First-principles data

- O segregated to the coincidence interface between Cu(111) and W(110), energetically preferred interstitial position, 1.11 nm² per solute atom, surface-cell ratio 10:8, rotation angle 5.3°, -0.3% and -2.3% strain applied to W: r2SCAN (remark: not checked against measurements; an idealized interface, with no sites tried inside the W) E_seg relative to an interstitial site in bulk Cu (negative if bound) -1.28 eV
- α-cristobalite SiO2(101) with 4.9 single silanols per nm², etch step (*CH2)2(*O)SiF + H2O(g) → (*CH2)2SiF(OH) + *OH (H2O breaking the Si-O back bond; CH2 in place of two of the site's O neighbours), 1.63 nm² cell: transition-state theory on rev-vdW-DF2//r2SCAN+rVV10 (remark: r2SCAN+rVV10 missed its lab check on barriers) log base 10 of the number of barrier crossings per second per open site from the gas at 25 °C and 1 Torr -17.1, log base 10 of the number of barrier crossings per second per open site from the gas at 250 °C and 1 Torr -9.1, log base 10 of the number of barrier crossings per second per open site from the gas at 600 °C and 1 Torr -4.8, log10 of the elementary-step rate constant in s⁻¹ from the adsorbed state at T = 25 °C -16.9, log10 of the elementary-step rate constant in s⁻¹ from the adsorbed state at T = 250 °C -4.7, log10 of the elementary-step rate constant in s⁻¹ from the adsorbed state at T = 600 °C 1.7
- tetragonal ordered Mg0.5Zn0.5Se in P-4m2, tetragonal, hydrogen-for-selenium substitution, chemically ordered alloy, elemental reservoirs (Δμi = 0 for all species): HSE06 (remark: not checked against measurements) midgap formation energy 2.71 eV, favoured charge state with the Fermi energy at the middle of the band gap 1 e, defect formation energy at the valence band maximum (q = +1) 1.23 eV, defect formation energy at the valence band maximum (q = -1) 6.26 eV
- structurally distorted (100)-oriented cubic TaN with a bare surface, N atom (in C12H30N4W; bonded to 2 C and W, and to Ta of the surface) of reacted W(NtBu)2(NMe2)2 (split into C10H24N3W (on N and Ta) and C2H6N (on Ta)), adsorbate coverage of 0.65 per nm²: r2SCAN on r2SCAN+rVV10 geometries (remark: the thin slab distorts; the surface is metastable, as it has a lower form; other products may be lower) Bader charge on N in the ground state -1.24 e, Bader charge on N in the core-hole state, including the charge of the hole -1.18 e, adsorbate Bader electron gain in the core-hole state (overstates charge transfer) 0.59
- rhombohedral bismuth telluride in R-3m, rhombohedral, interstitial gold: HSE06 (remark: a charge may not be stable; a lower state may be missing; spin-orbit coupling matters here, and is left out; less sure for a partly filled d or f shell; this method missed its lab check) transition level ε(+/-) measured from the VBM 0.82 eV, transition level ε(+/-) measured down from the CBM 0.05 eV
- Si(110):H (1 H per top Si), etch step (*Si)SiH3 → *SiH + SiH2(g) (SiH2 leaving; once the site has reacted with 2 H2), 1.25 nm² surface cell: HSE06-D3(BJ)//r2SCAN+rVV10 (remark: r2SCAN+rVV10 missed its lab check on desorption; may include the relief of strain in an etched pit) reaction energy for infinitely separated products 2.27 eV
- Os adatom on Hf(0001): transition-state theory on PBEsol (remark: the same calculation in r2SCAN+rVV10 missed its lab check on barriers) hop frequency per pathway in the easiest direction at 25 °C 1e+06 s⁻¹, hop frequency per pathway in the easiest direction at 100 °C 2e+07 s⁻¹, hop frequency per pathway in the easiest direction at 250 °C 6.2e+08 s⁻¹, hop frequency per pathway in the easiest direction at 400 °C 4.1e+09 s⁻¹
- the gas-phase dissociation MnCp(CO)(PH3) → MnCp(CO) + PH3: PBE0-D3(BJ)//ωB97X-D3(BJ) (remark: not checked against measurements; a ground state's spin is unsure) ΔE_diss(0 K) 0.60 eV